formula; space group; system; method; remark; result
NbNi2Al; P4/mmm; -; r2SCAN+rVV10; -; "average DOS within approximately ±0.2 eV of the Fermi level 0.668 states/eV per atom; mean Fermi speed 4.326 10⁵ m/s"
Zn2GeSiN4; Pm; neutral Zn vacancy (3-fold site), supercell of 32 atoms; r2SCAN+rVV10+SOC; -; "calculated largest energy gap near the Fermi level 1.477 eV; calculated energy separation between the highest filled and lowest empty states 0.046 eV"
BaLa3TeS3; Imma; -; SevenNet-l3i5 (machine-learned potential); -; "Hill-averaged shear modulus G_H 25.86 GPa; polycrystalline Young's modulus (Hill) 68.50 GPa; maximum zone-centre phonon frequency ω_max of the modelled cell 219.3 cm^-1; energy relative to the composition-weighted average of BaLa3Te4 and BaLa3S4 in their Cmmm forms 83.10 meV/atom; Hill-averaged Poisson ratio 0.324; aggregate compressional wave velocity V_P 4.256 km s⁻¹"
InBi4Se7; P-3m1; neutral native In interstitial, supercell of 36 atoms; r2SCAN+D3(BJ); -; average DOS within approximately ±0.4 eV of the Fermi level 0.251 states/eV per atom
(0001)-oriented TiIr3 surface; P63/mmc; thickness t = 8.8 Å; DFT (PBEsol); -; vacuum work function 5.07 eV
AgRh3Ni3Pt2; Cm; -; r2SCAN+rVV10; doubtful: it includes the strain energy of another functional's geometry; formation energy from the elements 0.07 eV per atom
ErAgW2O8; C2/m; neutral O vacancy (site 1 of 5), 24-atom cell, from the pure elements; DFT (r2SCAN); -; formation energy 3.84 eV
InGa2B2As5; Cm; neutral As vacancy (site 3 of 5), 30-atom cell, chemical potentials of the pure elements; DFT (r2SCAN); -; formation energy 3.29 eV
ZrSn3Se8; P-1; Cl substitutional on Se (site 1 of 4), site fraction 1/16; r2SCAN+rVV10; -; "a-axis lattice constant 3.824 Å; unit-cell parameter b 6.670 Å; lattice parameter c 13.05 Å; average distance from the impurity site to the 3 nearest atoms 2.800 Å; relative change in mean atomic volume 0.728 %"
KAu2PSe4; I222; Sb substitutional on P, site fraction 1/4; hybrid DFT (HSE06); -; "calculated largest energy gap near the Fermi level 1.373 eV; calculated energy separation between the highest filled and lowest empty states 1.373 eV"
CsGeBrI2; P1; neutral Ge vacancy, supercell of 30 atoms; DFT (PBEsol); -; "average nearest-neighbor outward relaxation at the defect site 0.098 Å; largest atomic shift in the host crystal 0.324 Å"
Ti2Cr2CN3; R-3m; -; hybrid DFT (HSE06); -; magnetization M 0.61 Bohr magnetons per atom
ordered Pt2Al1.5In1.5; Cm; -; PET-OMat-S (machine-learned potential); -; K_0 126 GPa
Sr2Pt3Zn6; P-62m; -; DFT (r2SCAN); -; average DOS within approximately ±0.4 eV of the Fermi level 0.361 states/eV per atom
TaW4Mo; P-3m1; -; DFT (r2SCAN); -; volume per atom 16.1 Å^3/atom
CuAl8; -; (100) thin film, ~8 Å thick ({110} of the parent cubic lattice), outermost Al replaced by Co; DFT (r2SCAN); -; magnetization M 0.34 Bohr magnetons per atom
SrReO3; C2/m; -; hybrid DFT (HSE06); -; calculated bandgap energy 1.80 eV
LaRhSn3; I4mm; -; PET-MAD-S 1.6 (machine-learned potential); -; "C44 16.14 GPa; Hill-averaged Poisson ratio 0.365; aggregate compressional wave velocity V_P 3.544 km s⁻¹; aggregate shear-wave velocity V_S 1.632 km s⁻¹; Debye temperature from elastic constants 187.4 K"
TiPdGe; P-62m; Sb substitutional on Pd, dopant: Sb, 16.7%; hybrid DFT (HSE06); -; average DOS within approximately ±0.4 eV of the Fermi level 0.468 states/eV per atom
Ti2Co; -; (001) thin film, roughly 10 Å in thickness, corresponding to a {100} face of the cubic parent; WC; -; vacuum work function 4.24 eV
(100)-oriented K2NiF4-type C2S surface; -; thickness t = 8.9 Å; DFT (r2SCAN); -; conduction band minimum below the vacuum level 1.22 eV
Sr2MgBiP; Cmc21; -; PET-OMat-S (machine-learned potential); -; formation energy from the elements -0.89 eV per atom
Y7Ga3N2; P2/m; Si substitutional on Ga (12-fold site), site fraction 1/6; DFT (PBEsol); -; energy of substitution -0.04 eV
(101)-oriented La3Ta2N6 surface; I4/mmm; thickness t = 11.9 Å; DFT (PBEsol); -; calculated bandgap energy 0.00 eV